Simulation summary

PBEsol run on Zr2FeAu3 (space group R-3m) (remark: doubtful) finished: formation energy = -0.2 eV/atom
PBE+D3(BJ) run on In2GaN2As (space group Imm2, orthorhombic) finished: formation energy = -0.1 eV/atom
vdW-DF-cx run on Hf2TiSe6 (space group P-3m1, trigonal) finished: formation energy = -1.3 eV/atom
optB88-vdW run on Zr2TaNbN4 (space group Pmm2, orthorhombic) finished: density of states within about 0.2 eV of the Fermi level = 0.335 states/eV per atom
LDA run on Ga2TeSe (space group P-6m2, hexagonal) finished: formation energy = -0.4 eV/atom
optB88-vdW run on Sn4Ge3 (space group C2/m) (remark: doubtful) finished: density of states within about 0.2 eV of the Fermi level = 0.480 states/eV per atom
rev-vdW-DF2 run on WMo3Se2Te6 (space group P3m1, trigonal) (remark: doubtful) finished: hole mass (harmonic mean over directions) = 1.722 m_e
r2SCAN run on SnGeSi5C5 (space group Cm) finished: lattice constant a = 16.70 Å, lattice constant b = 2.970 Å, lattice constant c = 10.17 Å, density = 3.226 g/cm³, mean distance to the nearest neighbour = 1.857 Å, β of the conventional cell = 127.0 °
CHGNet 0.3.0 (machine-learned potential) run on SrSnTi2O6 (space group P4/mmm, tetragonal), under 2 GPa finished: volume = 12 Å³/atom
TPSS run on In3Al2Sb5 (space group C2, monoclinic), at the lattice parameters of Ga3Al2Sb5 finished: computed smallest direct gap = 1.285 eV
HSE06 run on NaMnP (space group P4/nmm, tetragonal) finished: magnetic moment = 0.9 μB/atom
LDA run on SbNbCl8 (space group C2/m, monoclinic) finished: density of states within about 0.2 eV of the Fermi level = 0.217 states/eV per atom